First-principles data

Crystal, Case, Functional, Remark, O 1s BE shift (initial state only) vs. mean O BE of the defect-free film [eV], Initial-state O 1s core-level shift (CLS) from the same atom's binding energy in the pristine structure [eV]
a-InGaZnO₄ at a low density of 4.75 g/cm³, "O atom (of a hydroxyl; neighbours In at 2.12 Å (which has 5 O), In at 2.40 Å (5 O); H at 0.979 Å; 0.98 Å from the defect) at interstitial H (charge +1; as a hydroxyl; nearest metals In at 2.6 Å, In at 2.6 Å, In at 3.0 Å, Ga at 3.0 Å and Zn at 3.3 Å)", r²SCAN, "not checked against measurements; a learned potential made the glass; without the cell's charged background, about 0.2 eV higher per unit of positive charge; with the core hole its sign may differ", 0.91, 0.92